Task: estimate the HSE06 on r²SCAN geometries result for an O atom (bonded to 2 In and 2 Zn; 2.91 Å from the defect) at an O vacancy holding two H (charge 0; as two H on metals; the missing O was bonded to 2 In and 1 Zn; nearest metals Zn at 1.9 Å, In at 2.2 Å, In at 2.4 Å, Zn at 3.2 Å and In at 3.4 Å) in In-Zn-O in the amorphous phase (In:Zn at. ratio 5:1) (remark: such values missed their lab check; a learned potential made the glass; the structure isn't a minimum in HSE06; the sign means little, as η is near 1).
Answer: ¹⁷O quadrupolar coupling constant C_Q 3.52 MHz

Task: estimate the RPBE//r²SCAN+rVV10 result for the reaction I(g) → I(surface) on clean Nb(110) surface after uptake of 6.5 I atoms/nm² (0.92 nm² surface cell) (remark: r2SCAN+rVV10 missed its lab check).
Answer: mean reaction energy between zero coverage and this coverage -3.07 eV

Task: estimate the optB88-vdW//rev-vdW-DF2 result for N2H4(ads) on Cl-precovered Ru(0001) with an Cl areal density of 5.9 × 10^14 cm⁻² (surface cell area 1.02 nm²) (remark: the same calculation in rev-vdW-DF2 missed its lab check on clean surfaces).
Answer: adsorption energy (negative values indicate binding) -1.90 eV and ΔΔE_ads vs. clean surface (positive = weaker binding) -0.23 eV

Task: estimate the HSE06-D3(BJ) on r²SCAN+rVV10 geometries result for one Cl atom on free-standing pristine monolayer 1H-WSe2 (at the transition state for passing through) (remark: bonds of the sheet break open; new bonds form within the sheet).
Answer: total magnetization 1 μB and calculated Γ-point energy gap E_g in a supercell with 81 sheet atoms 0.85 eV